## ordered Sn₁.₅Ge₁.₅N₄ (space group No. 146), -0.8% biaxial strain in the (0001) plane
HSE06@PBE results
calculated minimum direct band gap: 1.978 eV

## LaYAl₂O₆ (space group No. 123), +1.6% uniaxial strain along [001], other dimensions held
PBE0@PBE results
calculated minimum direct band gap: 5.582 eV

## CsVWO₆ (space group No. 74)
PBE+U results
E_form: -2.33 eV per atom

## BaSnO2S (space group P4/mmm), at 5 GPa
DFT-PBE results
atomic volume: 17.6 Å^3/atom